Computed values

transition-state theory on ωB97M-V//r²SCAN+rVV10 predicts that the reaction Mg(C5H5)2(g) → MgC5H5* + C5H5* (dissociative adsorption; MgC5H5 goes to the N atom and C5H5 to the Ga atom) at two top atoms that face each other across a trough (bare Ga and bare N) on GaN(10-10) surface without adsorbates (surface cell area 1.32 nm²) (remark: r2SCAN+rVV10 missed its lab check on barriers; a higher saddle may lie on the way; a lower path may exist; crowded by its periodic images; the saddle covers only a later part of the step) has a common logarithm of the rate constant in s⁻¹ for going from the path's initial state over the barrier at 700 °C of 11.1, a common logarithm of the rate constant in s⁻¹ for going from the path's initial state over the barrier at 900 °C of 11.5 and a common logarithm of the rate constant in s⁻¹ for going from the path's initial state over the barrier at 1100 °C of 11.7.
HSE gives a S vacancy (VS) in 2H-S₂W (total spin moment of 0 μB in the 0 charge state and 1 μB in the -1 charge state) an offset ΔQ of the potential energy curve minima for charge states 0 and -1 of 1.76 amu^½ Å and a maximum atomic displacement between charge states 0 and -1 of 0.07 Å.
GGA-PBEsol gives copper interfacial diffusion at the coincidence-lattice interface of Ru(0001) against N-terminated TiN(111) (16:13 coincidence cell, rotation angle 13.9°, TiN strained by 0.3% and 0.3%) (remark: the same calculation in r2SCAN missed its lab check; an idealized interface; not relaxed in its magnetic state) an E_segr vs the solute in its ground-state site in bulk Ru (<0 = bound) of -0.72 eV.
r²SCAN ΔSCF on r²SCAN+rVV10 geometries gives an N atom (in H3N2; bonded to 2 H and N, and to Ta of the surface) of the adsorbed product of the step N2H4 → NHNH2* + H* (N2H4 dissociates at a bond to H) on clean Ta(110) surface (adsorbed at an areal density of 0.81/nm²) (remark: not checked against measurements; the product may have lower forms) a N 1s binding energy shift with respect to N bound to 2 H and another N in gaseous N₂H₄ (adsorbate-free surface's work function added) of -0.57 eV, a N 1s core-level shift in the initial-state approximation (referenced to N bonded to 2 H and N in gas-phase N₂H₄, with the pre-adsorption work function added) of 3.17 eV and a core-hole relaxation part of the work-function-corrected ΔEB(N 1s) w.r.t. N attached to 2 H and N in gas-phase N₂H₄ (adsorbate-free surface's φ added) of -3.74 eV.
rev-vdW-DF2 gives the band of the C-C stretch of CH bonded to two C and Hf (mixed with the bend of CH bonded to two C and Hf; C-C stretch of CH3 bonded to C; the 3rd highest in wavenumber of 3 such; one mode per cell) at the reacting site after the step Si-H* + Hf(MeCp)2Me(OMe) → Si-Hf(MeCp)2(OMe)* + CH4 on H-passivated Si(100)-2×1 surface made up of H–Si–Si–H dimers (1.2 nm² supercell) (remark: the product may have lower forms) a ν̃_harm of 1237 cm⁻¹.
HSE gives the C–Ge complex (CSi–GeSi) in β-N₄Si₃ (charge +1, spin 1/2, about C1 symmetry, nucleus: N with 2 Si at 1.72 to 1.73 Å, with the most spin) an isotropic part of the nitrogen-14 hyperfine tensor of 24.7 MHz, a ¹⁴N anisotropic hyperfine constant b (A∥ = a + 2b) of 37.2 MHz, a CQ(¹⁴N) of 5.07 MHz, an asymmetry parameter η of 0.63, a Voronoi atomic spin population ρ of 0.781 electrons and a Ns↑ − Ns↓ in the atom's PAW sphere of 0.019 electrons.
r²SCAN predicts that C_i near the SiO₂/4H-SiC(1-100) interface (1.1 Å into the amorphous SiO2 from interface 1, bonded to 1 C + 1 O at charge +2, bonded to 1 O at charge -2, Fermi level at the VBM of 4H-SiC, against graphite) (remark: one site in one model; includes a wider rearrangement of the stack; not checked against measurements) has a formation energy of the +2 charge state of 0.50 eV.
rev-vdW-DF2 predicts that a chemisorbed N atom on cyclopentadienyl-modified Rh(111) (1.9 ligands/nm²) (1.57 nm² surface supercell) has a shortest N-Rh distance (adsorbate N, surface Rh) of 1.90 Å.